According to r²SCAN, an O atom (bonded to 2 In and 2 Zn; 3.33 Å from the defect) at an O vacancy holding two H (charge +2; as one H on metal and a hydroxyl; the missing O was bonded to 1 In, 1 Ga and 1 Zn; nearest metals Zn at 1.9 Å, In at 2.1 Å, Ga at 2.7 Å, Zn at 3.4 Å and Zn at 3.4 Å) in InGaZnO4 (amorphous, low density, 5.53 g/cm³) (remark: not checked against measurements; a learned potential made the glass; without the cell's charged background, about 0.2 eV higher per unit of positive charge; with the core hole its sign may differ) has an initial-state O 1s core-level binding energy shift relative to the O average in the defect-free film of 0.22 eV and a defect-induced initial-state shift in the O 1s binding energy of the same atom of 0.37 eV.